According to DFT-PBE, Au5Sn (space group R32) (-2% uniaxial strain along [11-20]) has a mean ε_trans of 0.880 %. At the PET-MAD-S 1.6 (machine-learned potential) level, trigonal GaIn2NAs2 (space group P3m1) shows a volume of 21.9 Å3/atom. According to PET-OMAD-S (machine-learned potential), Ni2Ge (space group P63/mmc) (at 6 GPa) has a volume of 11.1 Å3/atom. At the DFT-PBEsol level, monoclinic CuAuBi2S4 (space group Pm) ((001) plane strained biaxially by +1.5%, remaining dimensions unchanged) shows an E(ε) − E(0) of 4.964 meV atom⁻¹ and a half-trace of the in-plane stress tensor (compression negative) of 2.409 GPa.